r2SCAN+rVV10 predicts that the etch step (*Si)SiF3 + HF(g) → *SiH + SiF4(g) (HF breaking the last Si-Si back bond; once the site has reacted with 2 HF) on Si(110), with one H on each top Si atom (1.25 nm² cell) has a Si-F distance at the transition state (a bond that the reaction forms) of 1.89 Å, a Si-H distance at the transition state (a bond that the reaction forms) of 1.93 Å, a scissile F–H bond length in the transition structure of 1.11 Å, a scissile Si–Si bond length in the transition-state geometry of 2.77 Å and a ν_imag(TS) (lower bound) of 798 cm-1.
r2SCAN+rVV10 gives the etch step (*Ge)(*GeH)(*Si)Si(OH) + HF(g) → (*GeH)(*Si)SiF(OH) + *GeH (HF breaking the Si-Ge back bond) on dimer-reconstructed (100) face of Si0.5Ge0.5 with OH bound to each dimer's silicon atom and H to its germanium partner, alternating sides along the row (1.22 nm² surface cell, reaction at Si breaking its 2.39 Å bond, initial-state bond distances 1.66 Å (O), 2.36 Å (Si), 2.39 Å (Ge) and 2.47 Å (Ge)) (remark: one random arrangement of the alloy) a Si-F distance at the transition state (a bond that the reaction forms) of 2.06 Å, a Ge-H distance at the transition state (a bond that the reaction forms) of 1.74 Å, a scissile F–H bond length in the transition structure of 1.31 Å, a scissile Si–Ge bond length in the transition structure of 2.75 Å and a ν_imag(TS) (lower bound) of 806 cm-1.
r2SCAN+rVV10 predicts that the etch step (*N)2(*NH)SiH + HF(g) → (*N)2SiHF···*NH2 (HF adding across the Si-N back bond (to *NH)) on (0001) surface of β-Si3N4 terminated by NH2 (6.0 nm⁻²) and NH (6.0 nm⁻²) (supercell cross-section 1.50 nm²) has a Si-F distance at the transition state (a bond that the reaction forms) of 2.31 Å, a N-H distance at the transition state (a bond that the reaction forms) of 1.04 Å, a scissile F–H bond length in the transition structure of 1.69 Å and a ν_imag(TS) (lower bound) of 202 cm-1.
r2SCAN+rVV10 gives the etch step (*O)2SiF2 + CHF3(g) → (*O)SiF3 + *OCHF2 (CHF3 breaking the Si-O back bond) on SiO2(0001) (α-quartz, 9.7 geminal SiOH/nm²) (supercell cross-section 1.44 nm²) a Si-F distance at the transition state (a bond that the reaction forms) of 1.72 Å, a O-C distance at the transition state (a bond that the reaction forms) of 2.21 Å, a scissile F–C bond length in the transition structure of 2.67 Å and a scissile Si–O bond length in the transition structure of 1.72 Å.
r2SCAN+rVV10 predicts that the reaction F* + SiF3* → SiF4 (ligand's removal by a reducing agent's fragment; following SiF4 → SiF3* + F*; the grafted Si is bonded to one Ir of the surface) on bare Ir(111) (1.02 nm² cell) has a R(Si-F) in the transition-state geometry, new bond of 1.68 Å, a TS bond length of the Si–Ir bond that is cleaved of 2.77 Å, a TS bond length of the F–Ir bond that is cleaved of 2.25 Å and a lower bound on the imaginary vibrational wavenumber of the transition state of 125 cm-1.